First-principles data

At the r2SCAN level, Cu4Zn2Ga3 (C2/m) shows an absorption cross section per particle volume (C_abs/V) for a small sphere immersed in water, 400 to 700 nm of 14 μm²/μm³ and an absorption cross section per particle volume (C_abs/V) for a small sphere immersed in water, 700 to 1350 nm of 3.0 μm²/μm³.
At the r2SCAN+rVV10 level, As2 Ge3 Te6 (R3m) shows an absorption cross section per particle volume (C_abs/V) for a small sphere immersed in water, 400 to 700 nm of 7.5 μm²/μm³ and an absorption cross section per particle volume (C_abs/V) for a small sphere immersed in water, 700 to 1350 nm of 1.8 μm²/μm³.
According to r2SCAN+rVV10, Ag1 Sb1 Sr2 (Amm2) has an absorption cross section per particle volume (C_abs/V) for a small sphere immersed in water, 400 to 700 nm of 14 μm²/μm³ and an absorption cross section per particle volume (C_abs/V) for a small sphere immersed in water, 700 to 1350 nm of 4.4 μm²/μm³.
At the r2SCAN level, Au1 Ge1 Si1 (Pmm2) shows an absorption cross section per particle volume (C_abs/V) for a small sphere immersed in water, 400 to 700 nm of 13 μm²/μm³ and an absorption cross section per particle volume (C_abs/V) for a small sphere immersed in water, 700 to 1350 nm of 3.6 μm²/μm³.
At the r2SCAN level, La2 Mg5 (Ibam) shows an absorption cross section per particle volume (C_abs/V) for a small sphere immersed in water, 400 to 700 nm of 22 μm²/μm³ and an absorption cross section per particle volume (C_abs/V) for a small sphere immersed in water, 700 to 1350 nm of 5.5 μm²/μm³.
At the r2SCAN level, ScTi2Ru (Immm) shows an absorption cross section per particle volume (C_abs/V) for a small sphere immersed in water, 400 to 700 nm of 12 μm²/μm³ and an absorption cross section per particle volume (C_abs/V) for a small sphere immersed in water, 700 to 1350 nm of 4.1 μm²/μm³.
According to r2SCAN, Ag1 Ba1 Pt1 Sr1 (Amm2) has an absorption cross section per particle volume (C_abs/V) for a small sphere immersed in water, 400 to 700 nm of 21 μm²/μm³ and an absorption cross section per particle volume (C_abs/V) for a small sphere immersed in water, 700 to 1350 nm of 9.0 μm²/μm³.
According to r2SCAN, Al1 Au5 Pd2 (Pbam) has an absorption cross section per particle volume (C_abs/V) for a small sphere immersed in water, 400 to 700 nm of 23 μm²/μm³ and an absorption cross section per particle volume (C_abs/V) for a small sphere immersed in water, 700 to 1350 nm of 3.8 μm²/μm³.
At the r2SCAN+rVV10 level, As1 Ge1 La2 (Cmcm) shows an absorption cross section per particle volume (C_abs/V) for a small sphere immersed in water, 400 to 700 nm of 12 μm²/μm³ and an absorption cross section per particle volume (C_abs/V) for a small sphere immersed in water, 700 to 1350 nm of 6.8 μm²/μm³.
According to r2SCAN, Au4 Ga4 Y3 (Immm) has an absorption cross section per particle volume (C_abs/V) for a small sphere immersed in water, 400 to 700 nm of 21 μm²/μm³ and an absorption cross section per particle volume (C_abs/V) for a small sphere immersed in water, 700 to 1350 nm of 5.8 μm²/μm³.
According to r2SCAN, P1 Rh12 Zr4 (Im-3m) has an absorption cross section per particle volume (C_abs/V) for a small sphere immersed in water, 400 to 700 nm of 8.0 μm²/μm³ and an absorption cross section per particle volume (C_abs/V) for a small sphere immersed in water, 700 to 1350 nm of 5.1 μm²/μm³.
According to r2SCAN, MgPd4Ag (Cmmm) has an absorption cross section per particle volume (C_abs/V) for a small sphere immersed in water, 400 to 700 nm of 22 μm²/μm³ and an absorption cross section per particle volume (C_abs/V) for a small sphere immersed in water, 700 to 1350 nm of 5.0 μm²/μm³.
According to r2SCAN, Ca2Au2Al3 (C2/m) has an absorption cross section per particle volume (C_abs/V) for a small sphere immersed in water, 400 to 700 nm of 18 μm²/μm³ and an absorption cross section per particle volume (C_abs/V) for a small sphere immersed in water, 700 to 1350 nm of 5.8 μm²/μm³.
According to r2SCAN, Hf2 Ru5 Si2 Ta1 (P4/mbm) has an absorption cross section per particle volume (C_abs/V) for a small sphere immersed in water, 400 to 700 nm of 7.0 μm²/μm³ and an absorption cross section per particle volume (C_abs/V) for a small sphere immersed in water, 700 to 1350 nm of 2.9 μm²/μm³.
According to r2SCAN, ScAg2In4 (P4/mmm) has an absorption cross section per particle volume (C_abs/V) for a small sphere immersed in water, 400 to 700 nm of 13 μm²/μm³ and an absorption cross section per particle volume (C_abs/V) for a small sphere immersed in water, 700 to 1350 nm of 4.1 μm²/μm³.
At the r2SCAN level, KCo2In9 (P6/mmm) shows an absorption cross section per particle volume (C_abs/V) for a small sphere immersed in water, 400 to 700 nm of 11 μm²/μm³ and an absorption cross section per particle volume (C_abs/V) for a small sphere immersed in water, 700 to 1350 nm of 3.0 μm²/μm³.